{"formula": "TiMoS3", "sg": "No. 11", "case": "-2.25% biaxial strain in the (001) plane, other dimensions held", "xc": "WC", "density of states within about 0.2 eV of the Fermi level [states/eV per atom]": 0.339}
{"formula": "Cr3Hf2ZrN6", "sg": "Amm2", "case": "+4.5% shear strain between [010] and [100]", "xc": "PBE", "density of states within about 0.4 eV of the Fermi level [states/eV per atom]": 0.300, "spin polarisation near the Fermi level [%]": 7.36, "largest spin moment on one atom [μB]": 2.943}
{"formula": "ScB2Sb3", "sg": "P-6m2", "case": "on the lattice of AlB2Sb3", "xc": "LAK", "density of states within about 0.4 eV of the Fermi level [states/eV per atom]": 0.406}
{"formula": "ordered CuIn0.5Al0.5O2", "sg": "No. 10", "xc": "GW (G0W0 from PBEsol)", "calculated smallest direct gap [eV]": 2.369}